Simulation summary

Compound, Space group, Theory, Crystal density [g cm⁻³], E_coh [eV/atom]
RbOH·2H2O, "P4mm, no. 99", r²SCAN+rVV10, 2.69, 3.60